Computed values

Ba2Mn2ZnAs2Te2 (P-4m2) was studied in r2SCAN+rVV10, where its formation energy per atom equals -1.09 eV/atom.
Within r2SCAN, Mn3PdC (Pm-3m) is found to have a formation energy per atom of -0.22 eV/atom.
Within r2SCAN, Sc$_3$MgSi (Amm2, no. 38) is found to have a crystallographic density D$_x$ of 2.85 g/cc, a ΔE vs. competing phases of 70 meV per atom, a cohesive energy per atom of 4.07 eV/atom and a DOS(E$_F$) of 0.63 per eV per atom.
LiBe$_4$BN$_4$ (R$\bar{3}$m, no. 166) was studied in HSE06, where its calculated bandgap energy equals 3.27 eV.
NiInGe (P21/m) was studied in the learned potential PET-OMATPES, at its own relaxed structure and not DFT's, where its mean atomic volume of the MLFF-optimized structure equals 18.04 Å³/atom, its formation energy from a machine learning potential at its own optimized geometries equals -0.140 eV/atom and its energy relative to competing phases from a machine-learning potential at its own optimized geometries equals 34 meV per atom.
tetraphosphorus pentasulfide (P$_4$S$_5$) (P2$_1$2$_1$2$_1$, no. 19) was studied in HSE06, where its calculated bandgap energy equals 3.26 eV.
Within r2SCAN, MnCoAs (Pnma) is found to have a crystallographic density D$_x$ of 7.87 g/cc, a ΔE vs. competing phases of 37 meV per atom, a cohesive energy per atom of 3.90 eV/atom and a DOS(E$_F$) of 0.25 per eV per atom.
Within r2SCAN, the (140) face of Mo$_4$NH$_2$ (Pbam, no. 55) is found to have an E$_{surf}$ of 2.34 J/m2.